Computed values

Task: estimate the DFT-PBEsol result for wurtzite MgO with 8 Be for Mg in 16 formula units (one quasi-random cell, stress-free) (remark: not checked against measurements; the rock-salt cell is probably only metastable; the rock-salt cell is far from its ideal form; the wurtzite cell's phonons weren't tested).
Answer: energy relative to the rock-salt phase -55.5 meV per formula unit